Formula  Symmetry  Theory  Result
Sc4RhAgGa2  R-3m  r2SCAN  stiffness matrix element C<sub>11</sub> 164 GPa; stiffness matrix element C<sub>12</sub> 75.3 GPa; stiffness matrix element C<sub>13</sub> 58.9 GPa; stiffness matrix element C<sub>33</sub> 186 GPa; stiffness matrix element C<sub>44</sub> 27.2 GPa; stiffness matrix element C<sub>14</sub> -16.3 GPa
sodium manganese chloride (Na<sub>2</sub>Mn<sub>3</sub>Cl<sub>8</sub>)  R-3m, No. 166  r2SCAN+U  conduction-band effective mass 3.00 m0
Mg4ZrPd5  P4/mmm  r2SCAN  PDOS(E<sub>F</sub>) of zirconium 4d orbitals per eV per atom of Zr 1.18; PDOS(E<sub>F</sub>) of palladium 4d orbitals per eV per atom of Pd 0.21
NiPbIO<sub>6</sub>  P312, No. 149  r2SCAN shifted to the HSE06 gap  refractive index perpendicular to the c axis at 589 nm 2.67; RI at 589 nm (along c) 2.48
C<sub>30</sub>H<sub>26</sub>MnN<sub>4</sub>O<sub>4</sub>S<sub>2</sub>  P-1, No. 2  r2SCAN+rVV10  site-projected magnetic moment of Mn 4.15 μB
intermetallic La<sub>8</sub>ZnGa<sub>2</sub>  C2/m, No. 12  r2SCAN  average volume of lanthanum atoms by Bader partitioning 30.1 Å³; average volume of zinc atoms by Bader partitioning 31.4 Å³; average volume of gallium atoms by Bader partitioning 33.5 Å³
intermetallic ScFePt<sub>6</sub>  P4/mmm, No. 123  r2SCAN  DOS at the Fermi level (SOC included) 0.65 per eV per atom; cohesive energy with SOC 5.61 eV/atom
intermetallic La<sub>2</sub>CoRh  Amm2, No. 38  r2SCAN  average QTAIM charge of La 1.19 e; average QTAIM charge of Co -0.90 e; average QTAIM charge of Rh -1.47 e